{"compound": "a shorted capacitor of polar (Pca21) HfO2 (001) between Mo(110) electrodes", "system": "8 cation planes thick, bcc Mo strained to fit the film, abrupt single-domain model, polarization counted from cubic fluorite, with 1/2 O added for each outermost cation at its top interface", "method": "TASK on r2SCAN+rVV10 geometries", "remark": "not checked against measurements; such voltages were far off in lab checks, mostly with the wrong sign", "built-in potential V_bi (n-type Schottky barrier at the top electrode minus that at the bottom, at D = 0) [V]": -0.41}